Q: What does HSE06 with spin–orbit coupling give for In0.625Al0.375As0.875Sb0.125/In0.0625Ga0.9375As0.75Sb0.25 on InP(001)?
A: The electron barrier from the first layer into the second is -0.0770 eV, the hole barrier from the first layer into the second is -0.237 eV, the calculated first layer's gap is 0.896 eV and the calculated second layer's gap is 0.582 eV.

Task: estimate the DFT (r2SCAN) result for Ge (001) covered by Be.
Answer: interface energy 1.57 J/m²

Q: What does r²SCAN+rVV10 with HSE06 band edges give for tetragonal Rb2HgO2 (001) covered by tetragonal PdSe (001)?
A: The valence offset (film less substrate) is 0.590 eV and the conduction offset (film less substrate) is -1.90 eV.

Task: estimate the r²SCAN+rVV10 result for orthorhombic RuAs2 (101) deposited on cubic Si (100).
Answer: work of separation 2.33 J/m², shortest distance across 2.32 Å and interface dipole -0.119 eV